## MgZnSe2 (Pmma)
PET-MAD-S 1.6 (machine-learned potential) results
average volume per atom: 22.6 Å^3/atom

## Ti3MoSi2 (Fmm2), +2% uniaxial strain along [010], other dimensions held
hybrid DFT (HSE06) results
density of states within about 0.2 eV of the Fermi energy: 0.587 states/eV per atom
ΔE vs. the undeformed cell: 6.301 meV atom⁻¹
σ (uniaxial, tension positive): 6.597 GPa

## Na2Sc2S3Te (C2)
DFT (r2SCAN) results
remark: doubtful: it relaxed to a cell whose proportions differ from the given one's by over 8%
m$_h$* (harmonic average over directions): 1.979 m_e

## GeSi5 (I-4m2), at 2 GPa
DFT-PBEsol results
remark: without LO-TO splitting
highest-frequency Γ mode without LO–TO splitting: 507 cm^-1